{"compound": "AlH(EtCp) adsorbed on Al-terminated NiAl(100)", "method": "rev-vdW-DF2", "remark": "an adsorbate's ring lies on the surface, and has nearly left its metal; some starts fell apart, so it may be short-lived", "shortest bond from adsorbate Al to surface Al [Å]": 2.51, "shortest bond from adsorbate C to surface Al [Å]": 2.04, "shortest bond from adsorbate H to surface Al [Å]": 1.73, "longest C-C bond length within the adsorbate [Å]": 1.57, "Al-C bond length within the adsorbate [Å]": 1.99, "Al-H bond length within the adsorbate [Å]": 1.78}
{"compound": "AlH(CH3) adsorbed on Al-terminated γ-TiAl(110) precovered with 4.4 N(CH3)2 per nm²", "system": "surface cell area 1.37 nm²", "method": "rev-vdW-DF2", "remark": "the layer rearranges into a higher form than its reference, and a lower one may exist", "shortest bond from adsorbate Al to surface Al [Å]": 2.65, "shortest bond from adsorbate Al to surface Ti [Å]": 2.77, "shortest bond from adsorbate H to surface Ti [Å]": 1.87, "Al-C bond length within the adsorbate [Å]": 2.01, "C-H bond length within the adsorbate [Å]": 1.10, "Al-H bond length within the adsorbate [Å]": 1.88}
{"compound": "AlH3(N(CH3)3) adsorbed on Al-terminated Al3Ti(110) precovered with 6.4 I per nm²", "system": "surface cell area 1.4 nm²", "method": "rev-vdW-DF2", "remark": "an adsorbed state may be short-lived; the layer has a lower arrangement that the search missed", "shortest bond from adsorbate Al to surface Al [Å]": 2.98, "shortest bond from adsorbate H to surface Al [Å]": 1.76, "shortest bond from adsorbate H to surface Ti [Å]": 1.86, "Al-N bond length within the adsorbate [Å]": 2.12, "C-N bond length within the adsorbate [Å]": 1.49, "longest Al-H bond length within the adsorbate [Å]": 1.87}